Calculated properties

At the r2SCAN level, RbYbBr3 (space group Pm-3m) shows an electron band mass of 0.36 m_0.

At the r2SCAN+rVV10 level, In2SeS (space group R3m) shows an electron band mass of 0.14 m_0.

At the r2SCAN level, CaSi4O4 (space group I41/amd) shows an electron band mass of 1.07 m_0.

At the PBEsol level, rock-salt SrO (space group Fm-3m) (+2% biaxial strain in the (110) plane) shows an electron band mass of 0.51 m_0. As measured, unstrained SrO (Fm-3m) has an electron mass of 0.77 m_e (polaron, Hall mobility).